- rubidium barium mercury chloride Rb2BaHgCl6 in #14: r2SCAN+rVV10 heat of formation -2.0 eV per atom
- La8SiBi3Te4 in R-3m: r2SCAN+rVV10 DOS at the Fermi level 0.44 per eV per atom
- intermetallic Ba2RhAg in #160: r2SCAN+rVV10 elastic tensor component C11 49.9 GPa, elastic tensor component C12 38.7 GPa, elastic tensor component C13 5.4 GPa, elastic tensor component C33 21.6 GPa, elastic tensor component C44 1.9 GPa, elastic tensor component C14 0.9 GPa
- actinium cobalt nitride AcCoN3 in #12: DFT (r2SCAN) m*_DOS (electrons) 4.4 mₑ, 300 K effective density of conduction-band states NC 2.3e+20 cm⁻³, splitting between the lowest and second-lowest conduction bands 0.02 eV, hole effective mass mh* 2.9 mₑ, hole density-of-states effective mass 8.5 mₑ, effective DOS Nv (T = 300 K) 6.2e+20 cm⁻³
- yttrium ruthenium sulfide Y6RuS4 in #63: DFT (r2SCAN) (remark: metallic, and in good metals electrons carry most of the heat) Pugh's ductility index (B/G) 1.85, longitudinal acoustic velocity 5.35 km s⁻¹, transverse acoustic velocity 3.00 km s⁻¹, mean sound speed 3.33 km s⁻¹, Debye temperature TD 351 K, minimum lattice thermal conductivity κ_min 0.79 W/(m K)
- Pt5InGa in P4/mmm: DFT (r2SCAN) abs. cross section per particle volume (small sphere in water, 400–700 nm) 14 μm²/μm³, abs. cross section per particle volume (small sphere in water, 700–1350 nm) 4.7 μm²/μm³
- YIn3S6 in P21/m: DFT (r2SCAN) r2SCAN band gap without spin-orbit coupling 1.57 eV
- lanthanum manganese telluride La6MnTe2 in #189: r2SCAN+rVV10 (remark: metallic, and in good metals electrons carry most of the heat) Pugh's ductility index (B/G) 1.95, longitudinal acoustic velocity 3.24 km s⁻¹, transverse acoustic velocity 1.79 km s⁻¹, mean sound speed 1.99 km s⁻¹, Debye temperature TD 187 K, minimum lattice thermal conductivity κ_min 0.38 W/(m K)